r²SCAN+rVV10 run on hydroxylated α-Al2O3(0001), with 15.3 bridging OH per nm², band of the Al-O stretch of OH bonded to two Al and Hf (mixed with the motion of the slab's own bonds; skeletal bend at Al bonded to six O; one mode per cell) at the reacting site before the step O-HfCl3* + H2O → O-HfCl2(OH)* + HCl (earlier: HfCl4 binds at O-H and loses Cl as HCl), 1.4 nm² cell (remark: less sure, as it couples to atoms that were held) finished: share of the assigned vibration in the band = 36 %